Pd5Se (space group C2/m); DFT (r2SCAN); pressure derivative of the highest mode frequency: 2.8 cm-1/GPa; mode Grüneisen parameter of the highest-frequency phonon: 2.07; lowest mode Grüneisen parameter γi, excluding modes below 50 cm-1: 1.7; bulk modulus (K): 156 GPa
W2Ba3O9 (space group R-3c); DFT (r2SCAN); pressure derivative of the highest mode frequency: 3.3 cm-1/GPa; mode Grüneisen parameter of the highest-frequency phonon: 0.29; lowest mode Grüneisen parameter γi, excluding modes below 50 cm-1: -0.04; bulk modulus (K): 76 GPa
Al8Cu4Y (space group I4/mmm); DFT (r2SCAN); pressure derivative of the highest mode frequency: 6.0 cm-1/GPa; mode Grüneisen parameter of the highest-frequency phonon: 1.74; lowest mode Grüneisen parameter γi, excluding modes below 50 cm-1: 1.3; bulk modulus (K): 114 GPa
copper carbodiimide (space group Cmcm); r2SCAN+rVV10; pressure derivative of the highest mode frequency: 4.0 cm-1/GPa; mode Grüneisen parameter of the highest-frequency phonon: 0.10; lowest mode Grüneisen parameter γi, excluding modes below 50 cm-1: -1.9; bulk modulus (K): 54 GPa
In2RhBa (space group Cmcm); DFT (r2SCAN); pressure derivative of the highest mode frequency: 2.2 cm-1/GPa; mode Grüneisen parameter of the highest-frequency phonon: 0.60; lowest mode Grüneisen parameter γi, excluding modes below 50 cm-1: 0.4; bulk modulus (K): 40 GPa
Ir2Ba3O9 (space group R-3c); DFT (r2SCAN); pressure derivative of the highest mode frequency: 4.0 cm-1/GPa; mode Grüneisen parameter of the highest-frequency phonon: 0.41; lowest mode Grüneisen parameter γi, excluding modes below 50 cm-1: 0.06; bulk modulus (K): 77 GPa
Ta2Ba3O7 (space group I4/mmm); DFT (r2SCAN); pressure derivative of the highest mode frequency: 8.2 cm-1/GPa; mode Grüneisen parameter of the highest-frequency phonon: 2.17; lowest mode Grüneisen parameter γi, excluding modes below 50 cm-1: 0.03; bulk modulus (K): 147 GPa
TiFeP (space group Pnma); DFT (r2SCAN); pressure derivative of the highest mode frequency: 3.9 cm-1/GPa; mode Grüneisen parameter of the highest-frequency phonon: 1.59; lowest mode Grüneisen parameter γi, excluding modes below 50 cm-1: 0.95; bulk modulus (K): 166 GPa